## clean MgO(100) surface, surface Mg atom (bonded to 5 O, and to N of the adsorbate; 0.1 Å above the adsorbate-free surface's top heavy atom; Mg-O 2.07 to 2.22 Å, Mg-adsorbate N 2.18 Å; one of 2 alike) beside intact adsorbed W(NtBu)2(NMe2)2, surface coverage 0.57 nm⁻²
PBEsol ΔSCF on r2SCAN+rVV10 geometries results
remark: its lab check passed, but had no case like this
Mg 2p3/2 binding energy shift relative to the substrate peak: 0.14 eV